Computed values

Tl5S2Br [I4/mcm] / HSE06 / theoretical bandgap energy: 0.74 eV
LaBiCu2S4 [P21, monoclinic] / r2SCAN / cell volume per atom: 20.8 Å3/atom
GdAl4C4 [P-3m1, trigonal] / r2SCAN / cell volume per atom: 12.6 Å3/atom
Cu2TcCl6 [R-3, rhombohedral], double counting: following, kelvin: 600 / PBEsol+DMFT at 600 K / magnetic-ion contribution to the states at the poorer edge of the DMFT gap (0 if there is no gap or a wide band sets it): 3 %
MnRh2TeSe3 [R-3m, rhombohedral] / r2SCAN+rVV10 / largest site-resolved magnetic moment: 4.08 μB / spontaneous magnetization: 0.00 T / energy by which FM order is favored over the best competing order: -91 meV per magnetic atom
Sr2Ti3O8 [C2/m, monoclinic] / r2SCAN / ρ_calc: 4.29 g cm⁻³ / energy above the convex hull of competing phases: 46 meV per atom / atomization energy per atom: 6.48 eV atom⁻¹
Li7CuF9 [P1, triclinic], bands: r2scan / r2SCAN / bandwidth W of the frontier d manifold: 0.07 eV / maximum hopping amplitude t_max of the frontier d bands: 0.008 eV / spread of the on-site energies of the frontier d orbitals: 0.00 eV
Co2Mn3S4Br2 [P-4m2, tetragonal] / r2SCAN+rVV10 / theoretical monolayer Eg,dir − Eg: 0.14 eV / monolayer ionization potential: 6.09 eV / vacuum level offset ΔE_vac between the two sides of an isolated layer: 0.00 eV / theoretical band gap increase from bulk to freestanding monolayer: 0.02 eV / areal magnetization of an isolated monolayer: 0 μB per nm²
NaCaVO4 [Cmcm, orthorhombic] / r2SCAN+rVV10 / ρ_calc: 3.09 g cm⁻³ / energy above the convex hull of competing phases: 10 meV per atom / atomization energy per atom: 5.68 eV atom⁻¹
rubidium chloride (RbCl) [Pm-3m, cubic] / r2SCAN / ρ_calc: 3.30 g cm⁻³ / energy above the convex hull of competing phases: 21 meV per atom / atomization energy per atom: 3.23 eV atom⁻¹; vs experimental value: RbCl (Fm-3m): cohesive energy = 3.3 eV per atom; RbCl (NaCl type, Fm-3m): density = 2.76 g/cm³
LiMoF4 [P-1, triclinic] / r2SCAN / net magnetic moment μ: 0.00 Bohr magnetons per atom
strontium metatantalate (SrTa2O6) [Pbam, orthorhombic] / PBE / net magnetic moment μ: 0.00 Bohr magnetons per atom
Pa2NTe2 [P-3m1, trigonal] / vdW-DF-cx / formation energy from the elements: -1.03 eV atom⁻¹
ScHf2NbAu2 [P4/mmm, tetragonal] / r2SCAN / net magnetic moment μ: 0.00 Bohr magnetons per atom
PrMgZn2 [Fm-3m, cubic] / PBE / ρ_calc: 5.68 g cm⁻³ / energy above the convex hull of competing phases: -59 meV per atom / DOS at the Fermi level: 0.41 per eV per atom
Sb3S2Cl5 [I-43m, cubic] / HSE06 / theoretical bandgap energy: 2.60 eV